SevenNet-l3i5 (machine-learned potential) predicts that GeSc$_{2}$Se$_{2}$Te$_{2}$ [I-4m2, no. 119] ((001) in-plane biaxial strain of +1.6%) has a volume of 27.4 Å³/atom.

GGA-PBEsol gives a sheet of MoTe2 (+4% biaxial strain in its plane) (remark: without LO-TO splitting) a highest zone-center phonon frequency of 286 cm-1.